* amorphous InGaZnO4, Ga atom (bonded to 5 O; 2.10 Å from the defect) at an O vacancy (charge +2; the missing O was bonded to 3 In and 1 Ga; nearest metals Ga at 2.1 Å, In at 2.3 Å, In at 2.4 Å, In at 2.5 Å and Zn at 3.1 Å): r2SCAN (remark: such values missed their lab check; a learned potential made the glass; includes a lasting rearrangement of the glass) quadrupole coupling C_Q of ⁷¹Ga 22.9 MHz, field-gradient asymmetry η 0.31